Simulation summary

crystal	symmetry	case	theory	remark	result
amorphous solid Ru60Si15O25	-	melted and then quenched	r²SCAN on PBEsol geometries	its elements have begun to separate, so it may depend on the cell's size; not fully relaxed; a learned potential made the glass	density of states at the Fermi level 0.64 states/(eV atom)
TiSi2	Fddd	randomly placed Sn atoms on Si sites, 11.9 per 100 lattice sites, or 18% of the Si sites	DFT-PBEsol	-	density of states at the Fermi level 0.40 states/(eV atom)
W	Im-3m	randomly distributed substitutional Sn on W sites, 3.0 defects per 100 lattice sites	LDA on PBEsol geometries	-	density of states at the Fermi level 0.44 states/(eV atom)
Ti	P6_3/mmc	freestanding [2-1-10]-oriented nanowire, 0.47 nm in diameter,, 3 atoms per unit cell	PBEsol on rescaled r²SCAN geometries	-	density of states at the Fermi level 2.35 states/(eV atom)
NiSi	Pnma	unsupported (001) film with a thickness of 0.84 nm, made, atomic layers: 12, termination: Si on Ni (both surfaces), as-cut outer layer spacing: 0.59 Å	DFT-r2SCAN	magnetic here, unlike the bulk, perhaps spuriously; another spin state competes	density of states at the Fermi level 0.307 states/(eV atom)
WSi2	I4/mmm	free-standing 1.14 nm thick (110) film, 5 atomic layers, with 5.6 O atoms/nm² adsorbed in an ordered layer on the top face	RPBE on rescaled r²SCAN geometries	-	DOS(EF) normalised by the number of atoms in the conductor 0.533 states/(eV atom)
MoP	P-6m2	unsupported (0001) film with a thickness of 1.11 nm, made, 7 atomic layers thick, Mo-terminated top and bottom, top side covered with 5.5 ordered Cl adatoms per nm²	PBEsol on rescaled r²SCAN geometries	-	DOS(EF) normalised by the number of atoms in the conductor 0.954 states/(eV atom)
Re	P63/mmc	free-standing 0.72 nm thick (10-10) film, 6 atomic layers, both faces Re-terminated and cut 0.80 Å above the next layer	PBEsol + non-self-consistent spin-orbit coupling on rescaled r²SCAN geometries	-	density of states at the Fermi level 0.961 states/(eV atom)
RuAl	Pm-3m	randomly distributed substitutional Re on Al sites, concentration 24% on the aluminum sublattice, 11.8 per 100 sites overall	DFT-PBEsol	-	density of states at the Fermi level 0.41 states/(eV atom)
Pd2Al3	P-3m1	unsupported (11-20) film with a thickness of 0.63 nm, made, number of atomic layers N = 3	PBEsol + non-self-consistent spin-orbit coupling on rescaled r²SCAN geometries	-	density of states at the Fermi level 0.432 states/(eV atom)